| crystal | system | method | remark | reaction enthalpy at 298 K [kJ/mol] |
|---|---|---|---|---|
| gas-phase protolysis PtH2(MeCp)(CH3) + H2 → PtH3(MeCp) + CH4 | - | PW6B95-D3(BJ)//ωB97X-D3(BJ) | the same calculation in ωB97M-V missed its lab check on transition metals' reaction enthalpies | -80.1 |
| protolytic elimination of HCl from Ta(OH)2Cl3 + H2O to form Ta(OH)3Cl2 in the gas phase | - | PBE0-D3(BJ)//ωB97X-D3(BJ) | the same calculation in ωB97M-V missed its lab check on transition metals' reaction enthalpies | 4.3 |
| vapor-phase ligand metathesis of HfH2F2 with AlH3 giving HfH3F and AlH2F | - | r2SCAN-D4//ωB97X-D3(BJ) | not checked against measurements | 58.8 |
| the gas-phase ligand exchange PtH2(MeCp)(CH3) + SiH4 → PtH3(MeCp) + SiH3CH3 | - | CCSD(T)//ωB97X-D3(BJ) | not checked against measurements | -59.7 |
| the gas-phase ligand exchange MoH2(EtCp)2 + Al(CH3)3 → MoH(EtCp)2(CH3) + AlH(CH3)2 | - | r2SCAN-D4//ωB97X-D3(BJ) | not checked against measurements | 84.8 |
| gas-phase oxygen transfer Rh(MeCp) + N2O → RhO(MeCp) + N2 | - | CCSD(T)//ωB97X-D3(BJ) | the same calculation in ωB97M-V missed its lab check on transition metals' reaction enthalpies | -335.2 |
| the gas-phase ligand exchange TaBr5 + BCl3 → TaBr4Cl + BBrCl2 | - | r2SCAN-D4//ωB97X-D3(BJ) | not checked against measurements | 7.4 |
| gas-phase abstraction Sc(Me-amd)3 + H → Sc(CH3NC(CH3)NCH2)(Me-amd)2 + H2 | Me-amd: N,N'-dimethylacetamidinate | PW6B95-D3(BJ)//ωB97X-D3(BJ) | the same calculation in ωB97M-V missed its lab check on transition metals' reaction enthalpies | -84.7 |